Calculated properties

| compound | symmetry | theory | result |
|---|---|---|---|
| Ba3SeO6 | R-3 | HSEsol | electronic dielectric constant 3.80; frequency of the lowest-lying optic mode at the zone centre 62 cm-1; frequency of the highest optical mode at the Γ point (LO–TO splitting included) 745 cm-1 |
| strontium rhodium oxide Sr2RhO3 | Immm, orthorhombic | PBEsol+U | electronic dielectric constant 9.47; min. optical phonon freq. 116 cm-1; frequency of the highest optical mode at the Γ point (LO–TO splitting included) 759 cm-1; ω_min of the polar optical modes 134 cm-1; total hyperbolic bandwidth 341 cm-1 |